Within HSE, trigonal NiAgPd₂In₂ in P3m1 ((112̄0) in-plane biaxial strain of +2%, no out-of-plane cell relaxation) is found to have a theoretical band gap of 0.00 eV.
monoclinic Hg₃Zn₂Se₅ in Cm was studied in EV93, where its theoretical band gap equals 0.28 eV.
Within HSE, tetragonal Ge₂ZrSnO₆ in P4/mmm is found to have a theoretical band gap of 2.52 eV.
tetragonal K₂ZnCl₂Br₂ in I4/mmm (same cell size and shape as K₂CdCl₂Br₂) was studied in SCAN, where its theoretical band gap equals 3.32 eV.
Within GGA-PBEsol, Ni2Mn in P-3m1 (remark: not the ground state) is found to have a theoretical band gap of 0.00 eV.
tetragonal ScRhSnAl₄ in P4/mmm ((100) in-plane biaxial strain of +1%, no out-of-plane cell relaxation) was studied in r²SCAN, where its theoretical band gap equals 0.00 eV.
Within HSE, orthorhombic H₄Hg₂N₂BrCl in Pmm2 (+2.4% biaxial strain parallel to (001)) is found to have a theoretical band gap of 3.40 eV.
orthorhombic YGa in Cmcm (+2% uniaxial deformation along [100], cell otherwise fixed) was studied in HSE, where its theoretical band gap equals 0.00 eV.
orthorhombic LiMnBiO in Pmma was studied in HSE, where its theoretical band gap equals 0.00 eV.
monoclinic TiPd₂Ag₄ in C2/m was studied in LDA, where its theoretical band gap equals 0.00 eV.
monoclinic Ti₆C₃N₂ in C2/m (-3% biaxial strain parallel to (010)) was studied in HSE, where its theoretical band gap equals 0.00 eV.
Within HSE, orthorhombic Mg₂ZnAs₂ in Ibam (-1.5% uniaxial deformation along [001]) is found to have a theoretical band gap of 0.41 eV.
Within HISS, tetragonal WPtNi₂Ge₂ in P4mm is found to have a theoretical band gap of 0.00 eV.
Ag5Sn4 in I4/mmm was studied in GGA-PBEsol, where its theoretical band gap equals 0.00 eV.
hexagonal WRuCo in P6₃/mmc was studied in LAK, where its theoretical band gap equals 0.00 eV.
monoclinic HfTiMo₂Si₈ in P2 was studied in rSCAN, where its theoretical band gap equals 0.00 eV.
monoclinic KAuCdTe₂ in P2/c was studied in mBEEF (remark: doubtful: it relaxed to a cell whose proportions differ from the given one's by over 8%), where its theoretical band gap equals 2.14 eV.
tetragonal Ta₂AuNiCu₂In₂ in P4̄m2 was studied in LDA, where its theoretical band gap equals 0.00 eV.
Ca2ZrTiO6 in P4/mmm was studied in evGW0@PBEsol, where its theoretical band gap equals 3.98 eV.
Within GGA-PBEsol, orthorhombic In₂SnSe in Amm2 is found to have a theoretical band gap of 0.00 eV.
IrGa in R-3m was studied in WC, where its theoretical band gap equals 0.00 eV.
monoclinic La₄As₂SSe₂ in C2/m (-1% uniaxial deformation along [010]) was studied in GGA-PBEsol, where its theoretical band gap equals 0.00 eV.
CuAuBi2Te6 in Cm (+2.4% uniaxial strain along [001], other dimensions held) was studied in HSE, where its theoretical band gap equals 0.49 eV.
Within HSE12s, rhombohedral Nb₃Ru₄In in R3̄m (+0.75% biaxial strain parallel to (0001)) is found to have a theoretical band gap of 0.00 eV.